Calculated properties

CaF2 (Pnma), Na substituting for Ca, 1 in 8
functional: PET-OMat-S (machine-learned potential)
energy of substitution: 6.36 eV

Y₃Ru₂Zn (P4/mmm), (101) surface, d_slab = 12.9 Å
functional: HISS
work function φ: 3.35 eV

YRhGa (Pnma), (010) surface, 8.5 Å film
functional: LDA
remark: doubtful: it includes the strain energy of another functional's geometry
surface formation energy: 1.71 J/m^2

MgLaCu₂Al (I4̄m2), (100) surface, d_slab = 4.1 Å
functional: LDA
work function φ: 3.23 eV

CaTiNbIr2 (I-4m2), Hf substituting for Ca, 1 in 5
functional: r²SCAN+SOC
density of states N(E) averaged over approximately E_F ± 0.4 eV: 0.604 states/eV per atom

niobium dioxide (P2₁/c), (001) surface, d_slab = 7.6 Å
functional: LDA
remark: doubtful: it includes the strain energy of another functional's geometry
surface formation energy: 1.50 J/m^2

FePdNi₃ (P1̄), (001) surface, d_slab = 10.7 Å
functional: HSE12s
work function φ: 3.76 eV

Ti6Ga2O (Fm-3m), (111) surface, 4.6 Å film
functional: HISS
computed band-gap energy: 0.00 eV

Ti6O (P-31c), Se substituting for O, 1 in 6
functional: r²SCAN+D3(BJ)
density of states N(E) averaged over approximately E_F ± 0.4 eV: 0.759 states/eV per atom

ordered In₀.₂Ga₀.₂Al₀.₆Sb (Imm2), (010) surface, d_slab = 4.4 Å
functional: HSEsol
E_vac − E_VBM: 5.35 eV

stannite Cu2HgGeS4 (I-42m)
functional: WC
computed gap between the highest occupied and lowest unoccupied levels: 0.027 eV

HfZrNb2N4 (P3m1), (11-20) surface, 4.6 Å film
functional: r²SCAN+D3(BJ)-ATM
density of states N(E) averaged over approximately E_F ± 0.2 eV: 0.579 states/eV per atom